According to r²SCAN, ruthenium silicide (RuSi) (Pm$\bar{3}$m, #221) (fully relaxed (110)[001] shear deformation) (remark: past the first instability in r2SCAN) has a bond distance r_Ru–Si (bond with the largest elongation, shear strain 14%) of 2.736 Å, a bond distance r_Ru–Si (bond with the largest elongation, shear strain 17.5%) of 2.804 Å, a bond distance r_Ru–Si (bond with the largest elongation, shear strain 21%) of 2.876 Å, a bond distance r_Ru–Si (bond with the largest elongation, shear strain 24.5%) of 2.949 Å, a bond distance r_Ru–Si (bond with the largest elongation, shear strain 28%) of 3.022 Å and a bond distance r_Ru–Si (bond with the largest elongation, shear strain 31.5%) of 3.096 Å.